Computed values

| crystal | case | theory | remark | average bond length for the stretching mode [Å] |
|---|---|---|---|---|
| α-cristobalite SiO2(101) with 4.9 single silanols per nm² | band of the O-H stretch of OH bonded to Si (one mode per cell) at the reacting site after the step O-H* + MoCl5 → O-MoCl4* + HCl, 1.6 nm² cell | PBEsol | the product may have lower forms | 0.972 |